Computed values

Task: estimate the r2SCAN result for Ge$_{\mathrm{Si}}$ in hexagonal Hf$_{3}$C$_{2}$Si [#194] (Ge doping level: 25%).
Answer: density of states within about 0.4 eV of the Fermi energy 0.251 states/eV per atom

Task: estimate the HSE06 result for the (010) surface of MgLa2Pt2Al3 [Cm] (10.8 Å film).
Answer: calculated VBM–CBM gap 0.00 eV

Q: What does HSE06 give for CdHg5S3Se3 [Cm] (remark: doubtful: it includes the strain energy of another functional's geometry)?
A: The mixing energy relative to Hg$_{2}$SSe and Cd$_{2}$SSe in the R3m structure is 4.901 meV per atom.

Task: estimate the LDA result for tetragonal ordered Hf$_{0.5}$Zr$_{1.5}$Au [#99].
Answer: calculated VBM–CBM gap 0.00 eV

Q: What does PBEsol give for neutral V$_{\mathrm{O}}$ (next to 1 La and 3 Y) in trigonal LaYCN$_{2}$O$_{2}$ [#156] (28-atom host supercell, chemical potentials taken from the elemental phases)?
A: The E$_{f}$ is 6.52 eV.

Task: estimate the r2SCAN result for the (11$\bar{2}$0) facet of rhombohedral BaAgF$_{6}$ [#166] (11.3 Å slab).
Answer: surface energy γ 0.20 J/m²

Q: What does PBEsol give for tetragonal Ta$_{5}$Te$_{4}$ [#87]?
A: The density of states within about 0.4 eV of the Fermi energy is 0.585 states/eV per atom, the Hill-averaged shear modulus G$_{H}$ is 41.65 GPa, the Young's modulus E in the Hill approximation is 109.9 GPa, the elastic tensor component C$_{11}$ is 145.1 GPa, the elastic tensor component C$_{12}$ is 98.36 GPa and the elastic tensor component C$_{13}$ is 81.07 GPa.

Task: estimate the PBEsol result for the (0 1 0) facet of orthorhombic SmAsTe [#62] (4.0 Å slab).
Answer: surface energy γ 0.62 J/m²